DFT results

When the etch step (*O)3Si(OH) + HF(g) + NH3(g) → (*O)3SiF + H2O(g) + NH3(g) (HF replacing OH, with NH3 as the proton's relay) on α-quartz SiO₂(101̄0) with 7.6 vicinal silanols per nm² (1.31 nm² supercell) is calculated with r2SCAN+rVV10 (remark: this method missed its lab check on barriers; a higher saddle may lie on the way; a proton is already shared or passed in the adsorbed state; the saddle covers only a later part of the step), the activation barrier relative to the adsorbed reactants is 1.15 eV and the overall activation barrier including desorption (largest uphill energy difference from any state to a later one) is 1.86 eV.
We ran HSE06-D3(BJ)//r2SCAN+rVV10 on the reaction Hf-N-H* + TiCl4 → Hf-N-TiCl3* + HCl (next cycle's ligand exchange; following N-H* + HfCl4 → N-HfCl3* + HCl and then N-HfCl3* + NH3 → N-HfCl2(NH2)* + HCl and then N-HfCl2(NH2)* + NH3 → N-HfCl(NH2)2* + HCl and then N-HfCl(NH2)2* + NH3 → N-Hf(NH2)3* + HCl; the grafted Hf is bonded to one N and two NH2 of the surface) on β-Si₃N₄(0001) with mixed NH₂ (6.0 per nm²) and NH (6.0 per nm²) termination (surface cell area 1.50 nm²) (remark: r2SCAN+rVV10 missed its lab check on barriers; a higher saddle may lie on the way; a lower path may exist; the saddle covers only a later part of the step; the saddle may be that of another motion) and found that its activation energy relative to the initial point of the path is 1.00 eV, its ΔE‡ measured from the infinitely separated reactants is -1.47 eV and its overall barrier height, largest energy difference between any state and a later, higher one, counting desorption is 1.34 eV.
When the etch step (*Ge)2Ge(OH)2 + H2O(g) + H2O(g) → (*Ge)Ge(OH)3 + *GeH + H2O(g) (H2O breaking the Ge-Ge back bond, with a second H2O as the proton's relay; once the site has reacted with 1 H2O) on H/Ge(111) at a coverage of one H on every top-layer Ge atom (1.25 nm² supercell) is calculated with HSE06-D3(BJ)//r2SCAN+rVV10 with a ωB97M-V cluster correction (remark: r2SCAN+rVV10 missed its lab check on barriers), the activation barrier relative to the adsorbed reactants is 2.09 eV, the transition-state energy minus the sum of the isolated reactant energies is 1.16 eV and the activation energy of the reverse reaction starting from the adsorbed products is 1.32 eV.
We ran r2SCAN+rVV10 on the reaction Ge2H5* + H* → GeH2* + GeH4(g) (elimination from an adsorbed fragment; the group's GeH3 leaves with the other site's H, and its Ge atom bonds to that site) at two bonded surface atoms (Si-Ge2H5 and Si-H) on Si(110) (rest of the surface covered with H) (1.25 nm² surface cell) (remark: not checked against measurements; a higher saddle may lie on the way; the saddle covers only part of the step) and found that its E_a is 2.75 eV and its reverse barrier height measured from the adsorbed product state is 1.03 eV.